Compound  Space group  Case  Theory  E_strain [meV atom⁻¹]  Average in-plane stress (σxx + σyy)/2 (tensile > 0) [GPa]
MgCdZn2Te4  Cm  -0.75% biaxial strain in the (001) plane  DFT (LDA)  0.763  -0.515